First-principles data

According to r²SCAN, La2Rh2In3 [C2/m] has a density of states within about 0.2 eV of the Fermi energy of 0.620 states/eV per atom.
At the HISS level, FePt2Ni [P4/mmm] (remark: doubtful: the run may have ended in a false, metastable or unconverged electronic or spin state) shows a density of states within about 0.4 eV of the Fermi energy of 0.245 states/eV per atom, a spin polarisation in the vicinity of the Fermi level of -33.54 % and a largest on-site spin moment of 3.743 Bohr magnetons.
According to r2SCAN+D3(BJ)-ATM, a neutral oxygen monovacancy (VO) (site 3 of 3) in CaSe2O5 [C2/c, #15] (32-atom simulation cell) has a theoretical largest energy gap near the Fermi level of 2.409 eV and a theoretical HOMO-LUMO gap of 2.409 eV.
At the r²SCAN level, ScMn3S4 [Pm-3m] (remark: not the ground state) shows a mass per unit volume of 3.989 g/cc, an average nearest-neighbor distance of 2.601 angstrom, a cell parameter a of 5.201 angstrom, a mean interatomic distance between scandium and its 6 nearest neighbouring atoms of 2.601 angstrom and a mean interatomic distance between manganese and its 6 nearest neighbouring atoms of 2.601 angstrom.